- CoP (Pbca): r2SCAN meta-GGA enthalpy of formation -0.42 eV per atom [experiment: CoP (Pnma): formation enthalpy = -146 kJ/mol (298 K)]
- MgZnBe2O4 (Pc): r2SCAN meta-GGA density 3.95 g/cm^3, energy above the convex hull of competing phases 60 meV/atom, atomization energy per atom 5.33 eV per atom
- MgNiO3 (R-3), (0001) surface: HSE06, as a correction to r2SCAN+rVV10 ionisation energy calculated with HSE06 9.38 eV, electron affinity χ of the lowest-energy surface calculated with HSE06 6.27 eV
- Y4N2SF2 (R-3m): r2SCAN meta-GGA bulk elastic modulus 125 GPa